First-principles data

transition-state theory on r²SCAN+rVV10 (no better than guessing on published processes) run on pristine Ru(0001) against hydroxylated m-ZrO2(-111) carrying 4.5 μ-OH per nm², initial uptake of tricarbonyl(trimethylenemethane)ruthenium after the inhibitor acetic acid (100 Pa; a layer with a one-molecule gap in each cell wherever it stays), precursor at 10 Pa (remark: this method missed its lab check on sticking probabilities; first steps on ideal surfaces, not a film's selectivity; this approach missed its lab check on selectivity; uptake on Ru(0001) is rough; uptake on ZrO2 may be too low) finished: decadic logarithm of the uptake rate ratio r(Ru(0001))/r(ZrO2) at 150 °C = -5.2, decadic logarithm of the uptake rate ratio r(Ru(0001))/r(ZrO2) at 250 °C = -4.5, decadic logarithm of the uptake rate ratio r(Ru(0001))/r(ZrO2) at 350 °C = -4.0